First-principles data

Calculations on a neutral F interstitial in Al8PAs3Sb4 (space group C2) (32-atom cell) with PBEsol yield a theoretical largest energy gap near the Fermi level of 1.129 eV and a theoretical HOMO-LUMO gap of 0.000 eV.

Calculations on CdHgSSe (space group P3m1, no. 156) with LDA (remark: without LO-TO splitting) yield an ω_max(Γ) of 273 1/cm.

Calculations on intermetallic IrRh₄ (space group I4/m, no. 87) with r2SCAN yield a unit-cell edge length a of 6.022 Å, a c-axis lattice parameter of 3.806 Å, a D_calc of 14.53 g/cm^3, an average nearest-neighbor distance of 2.681 Å and a shortest nearest-neighbor distance of 2.679 Å.

Calculations on intermetallic DyHg (space group Pm3̄m, no. 221) with PBEsol+SOC yield a net magnetic moment μ of 2.26 μB per atom.

Calculations on a neutral S antisite on the Cl site (SCl) (next to 2 Gd) in Gd₂SCl₄ (space group C2/c, no. 15) (supercell of 28 atoms) with TM yield a total magnetic moment per cell of 57 μ_B and a maximum spin magnetic moment on a single atom of 6.763 μ_B.

Calculations on the (100) face of cesium gold bromide Cs₂AuBr₇ (space group I4/mmm, no. 139) (thickness t = 8.0 Å) with PET-OMAD-S+D3(BJ) (machine-learned potential) yield an E_surf of 0.22 J/m².

Calculations on a (110) film of intermetallic WCu₄Al₃ (approx. thickness 8 Å, Ir instead of the outermost Al) with BEEF-vdW yield a density of electronic states g(E) within roughly 0.2 eV on either side of the Fermi level of 0.562 states/eV per atom.

With PET-OMat-S (machine-learned potential), we obtain for intermetallic IrCo₄Pt (space group P3̄m1, no. 164) a Voigt–Reuss–Hill shear modulus of 110.3 GPa, a VRH-averaged elastic modulus E of 282.7 GPa, a C11 of 410.5 GPa, a C12 of 144.3 GPa, a C13 of 112.1 GPa and a C33 of 382.8 GPa.

Calculations on a (110)-oriented intermetallic Pd₂In surface (space group C2/m, no. 12) (thickness t = 3.7 Å) with BEEF-vdW (remark: doubtful) yield a density of electronic states g(E) within roughly 0.2 eV on either side of the Fermi level of 0.400 states/eV per atom.

Calculations on CoPS (space group P2₁/c, no. 14) with r2SCAN yield a CBM effective mass of 1.51 m₀.

With r2SCAN, we obtain for the neutral C interstitial (Cᵢ) in SrRu₂BGe₂ (space group P4/mmm, no. 123) (supercell of 24 atoms) a density of electronic states g(E) within roughly 0.4 eV on either side of the Fermi level of 0.253 states/eV per atom.

In experiments on BaSi2 (Pnma), the band gap is 1.3 eV. With mBEEF, we obtain for BaSi2 (space group Pnma) a theoretical largest energy gap near the Fermi level of 1.094 eV and a theoretical HOMO-LUMO gap of 1.094 eV.

With PBEsol, we obtain for Mn2Fe2PdNi (space group Amm2) (remark: doubtful) a density of electronic states g(E) within roughly 0.4 eV on either side of the Fermi level of 1.178 states/eV per atom, a spin polarization near the Fermi level of -8.26 % and a maximum spin magnetic moment on a single atom of 2.300 μ_B.

With MACE-MPA-0 (machine-learned potential), we obtain for WNi2 (space group P6/mmm) a V/N of 12.4 Å³/atom.

With r2SCAN, we obtain for a (010)-oriented ordered GaP₀.₅Sb₀.₅ surface (space group C2/m, no. 12) (thickness t = 5.5 Å) an E_vac − EF of 4.22 eV.

Calculations on the (110) surface of InAlBP3 (space group Pmn21) (10.5 Å film) with PBEsol yield an E_surf of 0.96 J/m².